First-principles data

Formula	System	Method	Remark	Result
rock salt MgO	mercury-for-magnesium substitution, net magnetization 1 μB (q = -1), 0 μB (q = -2)	HSE06	such barriers missed their lab check, and real ones can be far lower	classical capture barrier from the configuration-coordinate curves (electron capture at charge -1) 0.04 eV; Marcus capture barrier (electron capture at charge -1) 0.04 eV
β-Ga2O3	calcium-for-gallium substitution next to a gallium vacancy, 4-fold O-coordinated Ga site (mean distance 1.84 Å) and 4-fold O-coordinated Ga site (mean distance 1.84 Å), total magnetic moment 4 μB for q = +2 and 3 μB for q = +1, metastable configuration for q = +1	DD-r2SCAN	it has rearranged away from the named sites; one charge is never the lowest (negative U); the same atoms are lower as another defect; the spin is unsure; the host also self-traps holes; from an extrapolated curve; such barriers missed their lab check, and real ones can be far lower	classical capture barrier from the configuration-coordinate curves (hole capture at charge +1) 0.01 eV